{"compound": "YTiIr₂Al", "space_group": "I4̄m2, No. 119", "system": "(100) surface, thickness t = 4.0 Å", "method": "r²SCAN", "average nearest-neighbor distance ⟨d_NN⟩ [angstrom]": 2.496, "slab thickness between the outermost nuclei [angstrom]": 2.130, "smallest interatomic separation [angstrom]": 2.411}